Within HSE, the (10-10) surface of 4H-SiC in P63mc, no. 186 (H-terminated 10.7 Å slab) is found to have an EA of 2.06 eV. The (001) surface of CrB-type CaSi in Cmcm (9.7 Å film) was studied in r²SCAN (remark: doubtful: it includes the strain energy of another functional's geometry), where its surface energy σ equals 0.80 J/m^2. Within GGA-PBEsol, the (001) surface of B20 CoGe in P213 (4.6 Å film) is found to have an average nearest-neighbor distance ⟨dNN⟩ of 2.321 Å, a vertical distance between the film's topmost and bottommost nuclei of 3.013 Å and a minimum interatomic distance of 2.290 Å. PdNiGe2 in Pmm2, no. 25 was studied in PET-OMat-S (machine-learned potential), where its arithmetic mean of the Voigt and Reuss shear moduli equals 36.84 GPa, its isotropic Young's modulus in the Voigt–Reuss–Hill (VRH) scheme equals 100.4 GPa, its elastic constant C11 equals 132.5 GPa, its elastic constant C12 equals 116.0 GPa, its elastic constant C13 equals 101.2 GPa and its elastic constant C33 equals 210.8 GPa. ordered Sn0.5Si0.5O2 in Pmn21, no. 31 was studied in GGA-PBEsol, where its effective mass of electrons equals 0.29 m0. ordered W0.5Mo0.5O2 in P-6m2, no. 187 was studied in r²SCAN, where its calculated widest DOS gap near the Fermi level EF equals 0.541 eV and its calculated occupied-unoccupied gap equals 0.541 eV. ordered PbTe0.75S0.25 in Pm-3m, no. 221 was studied in GGA-PBEsol, where its ΔEf equals -0.36 eV/atom. A sheet of In2SeS was studied in LDA (remark: doubtful), where its E_vac − E_VBM equals 6.46 eV. Within PET-OMat-S (machine-learned potential), S substituting for P in In4SbP3 in P-43m (1 in 12) is found to have a substitution energy E_sub of -0.51 eV. Within GGA-PBE, Rh2CoCu3Ni2 in Fmm2, no. 42 is found to have an average distance d_avg from Cu to the 12 nearest atoms of 2.591 Å. A neutral C vacancy in Si2CGe in Cm (under +2% of biaxial strain in the (10-10) plane (on the ordered crystal's own axes), 32-atom cell) was studied in LDA, where its electronic density of states near the Fermi level (within about 0.4 eV) equals 0.173 states/eV per atom. Within GGA-PBEsol, Ba2LaTaO6 in R-3, no. 148 is found to have a cell length a of 6.122 Å and a c-axis length of 14.65 Å.